First-principles data

At the PBE+D3(BJ) level, the (001) surface of LiAlO2 (space group P41212) (6.3 Å film) shows a theoretical bandgap energy of 3.83 eV.
At the PBE level, the (010) SnNiLa2O6 surface (space group P2_1/c) (8.7 Å film) shows a magnetization M of 0.20 μB/atom.
According to revPBE, the (100) VTaO5 surface (space group Pmn2_1) (9.4 Å film) (remark: doubtful: it includes the strain energy of another functional's geometry) has a surface energy of 0.50 J/m².
At the PBE level, the (101) strontium iron arsenide surface (space group I4/mmm) (7.4 Å film) (remark: doubtful: it includes the strain energy of another functional's geometry) shows a surface energy of 1.25 J/m².
According to PET-OMat-S (machine-learned potential), NiCoB2 (space group Pmc2_1) has a formation energy from the elements of -0.30 eV/atom.
According to PBE, a 2D slab of platinum(IV) selenide has a length of lattice vector a of 3.748 Å, an average nearest-neighbor distance of 2.529 Å, a vertical distance between the top and bottom atoms of 2.616 Å and an average distance d_avg from Pt to the 6 nearest atoms of 2.529 Å.
At the PET-OMat-S+D3(BJ) (machine-learned potential) level, Al substituting for Sn in Cu2ZnSnS4 (space group I-42m) (1 in 4) shows a ΔE_sub of -1.66 eV.
According to PBEsol, the (010) SnGeSb2Se2Te3 surface (space group Cm) (5.9 Å film) has a surface energy of 0.16 J/m².
At the r2SCAN level, an arsenic-on-germanium substitution (As_Ge) (site 1 of 3) in Ge3Si (space group P-6m2) (1 in 24) shows a theoretical energy gap between occupied and unoccupied states of 0.000 eV.
At the PBE+D4 level, a 2D slab of In6TeSe2S3 (space group Cm) (1 layer) (remark: doubtful: it includes the strain energy of another functional's geometry) shows a cleavage energy Ecl of 0.29 J/m².
According to LDA, P substituting for Se (next to 3 Ti) in a sheet of TaTi2Se6 (5.56% P) has a WF of 5.38 eV.
At the PBE level, the (001) cadmium hafnate surface (space group C2/m) (14.1 Å film) shows a surface energy of 0.82 J/m².